{"compound": "hydroxylated α-cristobalite SiO₂(101) (single silanols, 4.9 OH/nm²)", "system": "V atom (in ClH2NOV; bonded to O, N and Cl, and to O of the surface) of the adsorbed product of the step O-VOCl2* + NH3 → O-VOCl(NH2)* + HCl (earlier: VOCl3 binds at O-H and loses Cl as HCl), coverage = 0.61/nm2", "method": "r²SCAN ΔSCF on r²SCAN+rVV10 geometries", "remark": "not checked against measurements; the product may have lower forms; less sure, as electrons probably drifted into a level that the hole pulls down; less sure for a transition metal in a compound", "EB(V 2p3/2) − EB(V 2p3/2 of gaseous VOCl₃, site bonded to O and 3 Cl) [eV]": -1.23, "screening contribution to the V 2p3/2 CLS with respect to V bonded to O and 3 Cl in VOCl₃(g) [eV]": -0.76}